- •Al≡N3 dangling bond with an added F, near the interface of Si<sub>3</sub>N<sub>4</sub> on polar-face Al<sub>0.25</sub>Ga<sub>0.75</sub>N, in Al<sub>0.25</sub>Ga<sub>0.75</sub>N, 0.7 Å from the metal-polar Al<sub>0.25</sub>Ga<sub>0.75</sub>N(0001)/Si<sub>3</sub>N<sub>4</sub> interface (no. 1): r2SCAN (remark: one site in one model; the site was built around H, so may be tight; a lower structure may be missing; not checked against measurements) energy gained by binding F, relative to interstitial F 6.0 Å into Al<sub>0.25</sub>Ga<sub>0.75</sub>N, for E<sub>F</sub> at the Al<sub>0.25</sub>Ga<sub>0.75</sub>N valence-band edge 4.30 eV, binding energy (bound if positive) versus interstitial F at a depth of 6.0 Å in Al<sub>0.25</sub>Ga<sub>0.75</sub>N, Fermi energy at mid-gap of Al<sub>0.25</sub>Ga<sub>0.75</sub>N 4.30 eV, dissociation energy to interstitial F 6.0 Å inside the Al<sub>0.25</sub>Ga<sub>0.75</sub>N, Fermi level at the bottom of the Al<sub>0.25</sub>Ga<sub>0.75</sub>N conduction band 3.92 eV